Simulation summary

With r²SCAN+rVV10, we obtain for a H substitutional on Te (H$_{\mathrm{Te}}$) in Bi$_3$SbTe$_6$ [R$\bar{3}$m, rhombohedral] (ordered alloy, 6c site with 3 Bi nearest neighbors at an average distance of 3.07 Å) a net atomic charge of H from Bader analysis, defect charge state +1 of -0.35 e and a net atomic charge of H from Bader analysis, defect charge state -3 of -0.28 e.